Computed values

harmonic transition-state theory on r2SCAN+rVV10//rev-vdW-DF2 gives the fragmentation of adsorbed Al(C2H5)(CH3) into Al(C2H5) and CH3 adspecies on Al-terminated Al3Ti(110) (remark: the same calculation in rev-vdW-DF2 missed its lab check on barriers; no saddle, as the path falls straight to the products) a log10(kf/s⁻¹) at 200 °C of 11.9, a log10(kf/s⁻¹) at 300 °C of 12.0, a log10(kf/s⁻¹) at 400 °C of 12.0 and a common logarithm of the rate constant of the back reaction in s⁻¹ per site, at 300 °C and unit coverages of 12.0.
harmonic transition-state theory on optB88-vdW//rev-vdW-DF2 gives cleavage of chlorine from surface-bound Si2Cl6, with SiCl2SiCl3 and Cl both staying adsorbed, on NbSi2(10-12) terminated by silicon (remark: the same calculation in rev-vdW-DF2 missed its lab check on barriers) a log10(kf/s⁻¹) at 200 °C of 8.7, a log10(kf/s⁻¹) at 300 °C of 9.3, a log10(kf/s⁻¹) at 400 °C of 9.7, a common logarithm of the rate constant of the back reaction in s⁻¹ per site, at 300 °C and unit coverages of -1.4 and a log10 γ at 300 °C, γ = reaction probability per gas-surface collision of -2.3.
harmonic transition-state theory on optB88-vdW//rev-vdW-DF2 predicts that the reaction SiH4* + Cl* → SiH3* + HCl* on Si-terminated C54-TiSi2(111) precovered with 10.3 Cl per nm² (supercell area of 1.36 nm²) (remark: the same calculation in rev-vdW-DF2 missed its lab check on clean surfaces' barriers; the surface itself rearranges; the layer rearranges into a lower form than its reference; the layer has a lower arrangement that the search missed; the layer rearranges into a higher form than its reference, and a lower one may exist; may include a further rebuilding of the surface; a lower path may have been missed; only an estimate, as no saddle converged) has a log10(kf/s⁻¹) at 200 °C, per site at unit coverages of -13.5, a log10(kf/s⁻¹) at 300 °C, per site at unit coverages of -9.3 and a log10(kf/s⁻¹) at 400 °C, per site at unit coverages of -6.4.
harmonic transition-state theory on optB88-vdW//rev-vdW-DF2 predicts that the reaction CHCHCHC* → CCHCHC* + H* on Ni(111) (remark: the same calculation in rev-vdW-DF2 missed its lab check on barriers) has a log10(kf/s⁻¹) at 200 °C of 8.3, a log10(kf/s⁻¹) at 300 °C of 9.2, a log10(kf/s⁻¹) at 400 °C of 9.9 and a common logarithm of the rate constant of the back reaction in s⁻¹ per site, at 300 °C and unit coverages of 8.1.